33R-carborundum, [0001] axis strained uniaxially by +0.8% by DFT-r2SCAN → mean electron mass 0.47 electron masses [experiment: unstrained SiC (phase not stated): electron mass 0.6 m_e (mean value)]
YIn2AlO6 (R3) by DFT-PBE → mean electron mass 0.31 electron masses
rutile ZnF2 (P42/mnm) by DFT-PBE → mean electron mass 0.43 electron masses
NaCl-type silver monoiodide by GLLB-SC → mean electron mass 0.27 electron masses [experiment: AgI (phase not stated): electron mass 0.53 m_e (weighted average over directions)]
In3Al2P2Sb3 (Imm2) by DFT-r2SCAN → mean electron mass 0.06 electron masses
BST 50/50 (BaSrTi2O6) (P4/mmm), +0.75% biaxial strain parallel to (100) by DFT-PBE → mean electron mass 0.56 electron masses
TiRuO3 (R3c), at 2.5 GPa by GLLB-SC → mean electron mass 1.83 electron masses
Pb3S2Se (I4/mmm) by DFT-PBEsol → mean electron mass 0.14 electron masses
SnGeBi4Te8, two-dimensional structure, uniaxial ΔL/L0 = +3% along the in-plane direction orthogonal to a shortest lattice vector by DFT-PBE → mean electron mass 0.11 electron masses
Rb2GeSe3 (C2/m), -2.4% uniaxial strain along [001] by DFT-PBEsol → mean electron mass 1.00 electron masses
ordered Cd0.5Zn0.5Cl2 (C2/m) by BLYP+D3 → mean electron mass 0.39 electron masses
cubic trilithium bismuthide (Fm-3m), +2.4% biaxial strain parallel to (001) by DFT-PBE (remark: doubtful: the gap is so narrow that the bands may be inverted) → mean electron mass 0.36 electron masses
Cd6SeSTe4 (P3) by DFT-PBE → mean electron mass 0.06 electron masses
LiAg3Cl4 (C2/m), -1.5% biaxial strain parallel to (001) by DFT-PBE → mean electron mass 0.31 electron masses
ordered W0.75Mo0.25S2 (P-6m2) by DFT-r2SCAN → mean electron mass 0.56 electron masses
Cu3SbS4 (I-43m), constrained to the Na3SbS4 lattice by DFT-r2SCAN (remark: doubtful: the gap is so narrow that the bands may be inverted) → mean electron mass 0.17 electron masses
ordered AgCl0.8Br0.2 (C2/m) by DFT-PBEsol → mean electron mass 0.24 electron masses
GaZnInO4 (R3m) by DFT-PBE → mean electron mass 0.17 electron masses [experiment: GaZnInO4 (amorphous): electron mass 0.34 m_e]
AgTlTeO3 (Iba2), +2.25% shear strain between [100] and [010] by DFT-r2SCAN → mean electron mass 0.57 electron masses
Pb2HfTiO6 (P4mm), -0.75% biaxial strain in the (100) plane by DFT-PBE (remark: doubtful) → mean electron mass 0.61 electron masses
ScGaO3 (R3c), [0001] axis strained uniaxially by -2% by DFT-PBEsol → mean electron mass 0.50 electron masses
ordered Cd0.5Zn0.5S (P-4m2) by PBE+D3 → mean electron mass 0.14 electron masses
W3S5Se, two-dimensional structure, +1.5% uniaxial strain along the shortest lattice vector by DFT-PBE → mean electron mass 0.29 electron masses
gallium monoarsenide (GaAs), constrained to the GaP lattice by DFT (LDA) → mean electron mass 0.29 electron masses [experiment: unstrained GaAs (zinc blende, F-43m): electron mass 0.067 m_e (0 K)]
WMoSe4 (P-6m2), +1% biaxial strain in the (0001) plane by DFT-r2SCAN → mean electron mass 0.53 electron masses
Ge5Si (Imm2) by DFT-PBEsol (remark: doubtful) → mean electron mass 0.12 electron masses
ScInGa2O6 (Cm), +1% biaxial strain parallel to (001) by DFT-PBEsol → mean electron mass 0.30 electron masses
ordered Ga0.5Al0.5Sb (P-4m2) by WC → mean electron mass 0.11 electron masses
ordered Hf0.25Ti0.75O2 (C2/m), +1.2% shear deformation between [001] and [010] by DFT-PBE (remark: doubtful) → mean electron mass 0.97 electron masses
cubic rubidium trifluorozincate, +1.5% biaxial strain parallel to (111) by r2SCAN+D3(BJ) → mean electron mass 0.44 electron masses
LuGaO3 (Cm) by SCAN → mean electron mass 0.41 electron masses
zinc metasilicate (ZnSiO3) (Cm) by DFT-PBE → mean electron mass 0.32 electron masses